Calculated properties

Q: What does PBE0-D3(BJ)//ωB97X-D3(BJ) give for the pre-reaction complex of the gas-phase oxidative addition Pt(PF$_{3}$)$_{3}$ + Si$_{2}$H$_{6}$ → Pt(SiH$_{3}$)$_{2}$(PF$_{3}$)$_{3}$ (singlet) (remark: not checked against measurements)?
A: The H$_{rel}$ (298 K, separated reactants as zero) is -46.4 kJ/mol.